O interstitial in amorphous In-Zn-O (In:Zn = 5:1), at a site where it rests at charge 0 as a peroxide ion, with O bonded to In at 2.19 Å, In at 2.26 Å, In at 2.37 Å, and O bonded to In at 2.18 Å, Zn at 2.20 Å, In at 2.23 Å by DD-PBE0 (remark: a learned potential made the glass; not checked against measurements, and a related check on crystals missed; a single hole may be bound too weakly; one site in one model; a lower form of another sort isn't counted) → transition level below conduction band (0/-1) 0.38 eV, transition level below conduction band (-1/-2) 1.22 eV, transition level above valence band (0/-1) 2.14 eV, transition level above valence band (-1/-2) 1.31 eV
O interstitial in amorphous Ga-Zn-O (Ga:Zn = 2:1), at a site where it rests at charge 0 as a peroxide ion, with O bonded to Ga at 1.89 Å, Ga at 2.00 Å, Zn at 2.45 Å, and O bonded to Zn at 1.97 Å, Ga at 2.07 Å by hybrid DFT (HSE06) (remark: a learned potential made the glass; not checked against measurements, and a related check on crystals missed; the RPA puts such levels lower in energy; one site in one model) → transition level below conduction band (0/-2) 1.43 eV
hydrogen interstitial (H_i) in a-In-Ga-Zn-O with In:Ga:Zn = 10:1:1, 177-atom sample no. 4 by DFT (r2SCAN) (remark: a learned potential made the glass; not checked against measurements; the RPA puts such levels lower in energy) → transition level below conduction band (+1/-1, between each charge's most stable site, counting only the hydride at -1) -1.31 eV, transition level below conduction band (+1/-1, between each charge's most stable site) -1.05 eV
interstitial H in amorphous In-Ga-Zn oxide (In:Ga:Zn = 4:2:3), mean over sites by DFT (r2SCAN) (remark: a learned potential made the glass; not checked against measurements; the RPA puts such levels lower in energy) → transition level below conduction band (+1/-1, counting only the hydride at -1) -1.17 eV